Calculated properties

| formula | space group | system | theory | remark | calculated widest band gap in the vicinity of the Fermi level [eV] | calculated E_gap (HOMO-LUMO) [eV] | total magnetic moment per cell [μ_B] | largest single-site spin moment (m_max) [μ_B] |
|---|---|---|---|---|---|---|---|---|
| lithium iron tungsten oxide (LiFeW2O8) | C2/c | Sn_Fe, 1 in 4 | HSE06 | not the ground state | 2.607 | 0.136 | 14 | 4.203 |